formula	symmetry	case	method	remark	result
InPd3	Pm-3m, cubic	-	DFT (PBEsol)	without LO-TO splitting	highest optical phonon frequency at Γ 205 1/cm
MgHgZn2Se4	P3m1	-	MACE-MPA-0+D3(BJ) (machine-learned potential)	-	lowest optical phonon frequency at Γ (imaginary shown as negative) 23.10 1/cm
LiNa2SbS4	P-42m, tetragonal	-	DFT (PBEsol)	-	lowest optical phonon frequency at Γ (imaginary shown as negative) 50.58 1/cm; mean clamped-ion dielectric constant 2.571; directionally averaged long-wavelength refractive index 1.603; birefringence n∥ − n⊥ relative to the optic axis 0.072
Mg2GeZn2O5	R3m	-	HSEsol+SOC	-	theoretical direct band gap 1.627 eV; hole effective mass (harmonic mean over directions) 2.282 mₑ
Al2Ga2N3P	P3m1, trigonal	-	SevenNet-l3i5 (machine-learned potential)	-	lowest optical phonon frequency at Γ (imaginary shown as negative) 54.14 1/cm
ordered PbS0.25Te0.75	C2/m, monoclinic	uniaxial strain ε = -0.75% along [010]	DFT (PBEsol)	without LO-TO splitting	highest optical phonon frequency at Γ 160 1/cm
monoclinic hafnia	P2_1/c, monoclinic	uniaxially strained by +3% along [001], zero transverse strain	DFT (r2SCAN)	-	distance from oxygen to the furthest atom in its first coordination sphere 2.288 Å
VHf2S3Se3	R3, rhombohedral	-	r²SCAN+rVV10	-	formation energy per atom -1.42 eV/atom
IrTiSi	Pnma, orthorhombic	-	mBEEF	-	volume 14.2 Å³/atom
AgAlTe2	I-42d	-	optB88-vdW	-	formation energy per atom -0.35 eV/atom
Ni3Cu	I4/mmm	-	PBEsol+DMFT	-	maximum PM-phase persistent d-shell moment 0.308 Bohr magnetons; largest instantaneous d-electron local moment 1.020 Bohr magnetons; quasiparticle mass enhancement 1/Z 2.268
AlAg2BS4	I-4, tetragonal	-	DFT (PBEsol)	-	lowest optical phonon frequency at Γ (imaginary shown as negative) 35.18 1/cm; mean clamped-ion dielectric constant 7.043; directionally averaged long-wavelength refractive index 2.654; birefringence n∥ − n⊥ relative to the optic axis -0.102
B2NP	R3m, rhombohedral	-	MS0	-	volume 8.7 Å³/atom
CuPd3	I4/mmm, tetragonal	-	DFT (r2SCAN)	-	near-Fermi-level density of states (DOS, window half-width ≈ 0.2 eV) 1.274 states/eV per atom; mean Fermi speed 2.566 10⁵ m/s
CrNa3H6	R-3, rhombohedral	-	revTPSS	-	theoretical VBM–CBM gap 2.56 eV
MgHgS2	P-4m2	-	WC	doubtful: it includes the strain energy of another functional's geometry	total-energy difference E − E_R-3m -34.07 meV atom⁻¹
Cd2HgBe2Se5	R3m	-	SevenNet-0+D3(BJ) (machine-learned potential)	-	volume 23.7 Å³/atom
CuSiSO2	Pmc2_1, orthorhombic	at 4 GPa	r²SCAN+rVV10	-	lowest optical phonon frequency at Γ (imaginary shown as negative) 75.71 1/cm
Cs4Zn4As3P	Imm2	-	DFT (r2SCAN)	-	hole effective mass (harmonic mean over directions) 0.157 mₑ; highest Γ-point phonon frequency of the simulation cell 302.8 1/cm; ΔH_mix relative to CsZnP (P63/mmc) and CsZnAs (P63/mmc) 2.619 meV atom⁻¹
BaSbAs	Amm2, orthorhombic	at 4.5 GPa	hybrid DFT (HSE06)	-	volume 29.3 Å³/atom
Ag2ZnSiS3Se	Cm	-	MACE-MPA-0 (machine-learned potential)	-	G_VRH 17.54 GPa; VRH Young's modulus 47.53 GPa; Hill-averaged Poisson ratio 0.355; polycrystalline longitudinal elastic wave velocity vl 4.162 km/s; polycrystalline shear wave velocity 1.974 km/s; Debye temperature from elastic wave velocities 234.8 K
ordered Hf0.5Ti0.5SeTe	P3m1, trigonal	-2% isotropic strain within the (0001) plane	PBEsol+DMFT	-	maximum PM-phase persistent d-shell moment 0.080 Bohr magnetons; largest instantaneous d-electron local moment 1.512 Bohr magnetons; quasiparticle mass enhancement 1/Z 1.104
AlIn2P2As	Cm, monoclinic	-	DFT (r2SCAN)	-	volume 24.7 Å³/atom
Zn2AgAu3	P4/mmm, tetragonal	-	AM05	-	near-Fermi-level density of states (DOS, window half-width ≈ 0.2 eV) 0.264 states/eV per atom